r2SCAN meta-GGA predicts that MnS2Zn (#156) has a one-dimensional r.m.s. amplitude of vibration of zinc atoms at 298 K of 0.110 Å, a one-dimensional r.m.s. amplitude of vibration of manganese atoms at 298 K of 0.115 Å and a one-dimensional r.m.s. amplitude of vibration of sulfur atoms at 298 K of 0.103 Å.

r2SCAN meta-GGA gives C40 tantalum disilicide (#180) a one-dimensional r.m.s. amplitude of vibration of tantalum atoms at 298 K of 0.046 Å and a one-dimensional r.m.s. amplitude of vibration of silicon atoms at 298 K of 0.063 Å.

r2SCAN meta-GGA gives BaIrTeO6 (P312) a one-dimensional r.m.s. amplitude of vibration of barium atoms at 298 K of 0.095 Å, a one-dimensional r.m.s. amplitude of vibration of iridium atoms at 298 K of 0.070 Å, a one-dimensional r.m.s. amplitude of vibration of tellurium atoms at 298 K of 0.070 Å and a one-dimensional r.m.s. amplitude of vibration of oxygen atoms at 298 K of 0.096 Å.

r2SCAN+rVV10 predicts that AgZnInTe3 (Cm) has a one-dimensional r.m.s. amplitude of vibration of silver atoms at 298 K of 0.176 Å, a one-dimensional r.m.s. amplitude of vibration of zinc atoms at 298 K of 0.142 Å, a one-dimensional r.m.s. amplitude of vibration of indium atoms at 298 K of 0.133 Å and a one-dimensional r.m.s. amplitude of vibration of tellurium atoms at 298 K of 0.129 Å.

r2SCAN meta-GGA gives As2PtSi3 (#1) a one-dimensional r.m.s. amplitude of vibration of platinum atoms at 298 K of 0.059 Å, a one-dimensional r.m.s. amplitude of vibration of silicon atoms at 298 K of 0.070 Å and a one-dimensional r.m.s. amplitude of vibration of arsenic atoms at 298 K of 0.067 Å.

r2SCAN+rVV10 predicts that YBiTe3 (R3m) has a one-dimensional r.m.s. amplitude of vibration of yttrium atoms at 298 K of 0.099 Å, a one-dimensional r.m.s. amplitude of vibration of bismuth atoms at 298 K of 0.116 Å and a one-dimensional r.m.s. amplitude of vibration of tellurium atoms at 298 K of 0.104 Å.